First-principles data

r2SCAN with semicore states predicts that a Zn atom (bonded to 5 O at 1.97 to 2.12 Å) in a-InGaZnO4 cooled at a rate of 270 × 10¹² K/s (quenched sample no. 6, free of defects) (remark: such values missed their lab check; a learned potential made the glass; the sign means little, as η is near 1) has a quadrupole coupling C_Q of ⁶⁷Zn of 5.9 MHz.
PBE0-D3(BJ)//ωB97X-D3(BJ) predicts that an intermediate of the gas-phase ligand exchange Ir(acac)(CO)2 + BCl3 → IrCl(CO)2 + BCl2OC(CH3)(CHC(CH3)(O)) (singlet, with both the old and the new bonds; acac: acetylacetonate) (remark: not checked against measurements) has an enthalpy at 298 K relative to the separated reactants of -16.0 kJ/mol.
r2SCAN+rVV10 gives an isolated ZnO(10-10) slab of 6 cation planes built from the P6_3mc wurtzite phase ((2×1) cell, 1 NH3(ads)/34 Å² on each side) (remark: not checked against measurements; sensitive to the arrangement of H) an effective coordination number in cation layer 1 (counted from the face with the higher vacuum level) of 3.7, an effective coordination number in cation layer 2 (counted from the face with the higher vacuum level) of 4.0, an effective coordination number in cation layer 3 (counted from the face with the higher vacuum level) of 4.0, an effective coordination number in cation layer 4 (counted from the face with the higher vacuum level) of 4.0, an effective coordination number in cation layer 5 (counted from the face with the higher vacuum level) of 4.0 and an effective coordination number in cation layer 6 (counted from the face with the higher vacuum level) of 3.7.
r2SCAN predicts that a defect pair of an interstitial H atom and B-site C in h-BN in P63/mmc, No. 194 (C_3v configuration in the 0 charge state, lattice constants fixed at measured values) has a bond length H-C (at the defect) of 1.088 Å and a net spin moment of 0 μB.
r2SCAN with HSE06 band edges predicts that Zr-site Ni in ferroelectric orthorhombic ZrO2 (remark: a further charge may be stable; this method missed its lab check) has a highest stable charge of 2 e and a lowest stable charge of -4 e.
r2SCAN+rVV10 predicts that a freestanding HfO2 membrane with (010) faces and 6 cation layers, derived from the monoclinic P21/c polymorph (1 HCl adsorbed on each surface per 26 Å² cell) (remark: not checked against measurements; sensitive to the arrangement of H; the k-mesh can miss a band edge) has an ionisation energy (mean of both faces) of 7.94 eV, an electron affinity (mean of both faces) of 3.66 eV and a calculated band gap (counting any surface states) of 4.3 eV.
PBE0-D3(BJ)//ωB97X-D3(BJ) gives the gas-phase dissociative electron attachment e⁻ + SeOF → SeF⁻ + O (remark: not checked against measurements) a thermochemical threshold energy at 0 K of 2.18 eV.
PBEsol ΔSCF on HSE06 geometries predicts that an O atom (bonded to 2 Si at 1.62 to 1.63 Å with an angle of 139°; 3.3 Å from the defect's centre; 1.6 Å into the amorphous SiO2 from the interface) at a Si dangling bond (backed by three Si, a centre of the Pb family) (charge 0; spin moment 1 μB; 1.3 Å into the Si from the interface) in a stack of Si(001)–SiO2 interface model 2 (remark: atoms' shifts narrowly missed their lab check; one small model of the interface; the mean of any spin-split line) has a core-level O 1s binding-energy shift (relative to the mean line inside the amorphous SiO2 without the defect) of -0.69 eV.